Crystal; System; Method; Remark; C_Q (e²qQ/h) of ¹⁷O [MHz]
a-InGaZnO (In:Ga:Zn = 10:1:1); "O atom (bonded to 1 In and 3 Zn; to 2 In and 2 Zn without the defect; 3.12 Å from the defect) at an O vacancy holding one H (charge -1; as H on metal; the missing O was bonded to 4 In; nearest metals In at 2.0 Å, In at 2.4 Å, Zn at 2.6 Å, In at 2.8 Å and In at 2.8 Å)"; HSE06 on r2SCAN geometries; "such values missed their lab check; a learned potential made the glass; it may ionize in a larger cell; metals trap two of the electrons, and in HSE06 such forms are almost never as stable as charge +1; includes a lasting rearrangement of the glass"; -0.90